Simulation summary

Within r2SCAN+rVV10, monoclinic GeKS4Y (space group P2_1) is found to have a ρ of 3.14 g/cm³, an energy above the lowest-energy combination of other phases of -22 meV/atom and an E_coh of 4.56 eV/atom.